Crystal & System & Method & Remark & ΔE$_{ads}$ of the co-adsorbed reactant pair (negative if favorable) [eV] & E$_{rxn}$ (non-interacting products minus non-interacting reactants) [eV] & Energy of reaction for the most favourable site examined, with reactants and products at infinite separation [eV] & Adsorbed product complex energy with respect to the isolated reactants [eV] & E$_{des}$ of the gaseous product [eV] \\
\hline
α-cristobalite SiO2(101) with 4.9 single silanols per nm² & etch step (*O)2(*S)SiF + HF(g) + H2O(g) → (*O)2SiF2 + *SH + H2O(g) (HF breaking the Si-S back bond, with H2O as the proton's relay; S in place of one of the site's O neighbours), 1.63 nm² cell & r2SCAN+rVV10 & not checked against measurements & -1.36 & -0.14 & -0.22 & -0.63 & 0.49 \\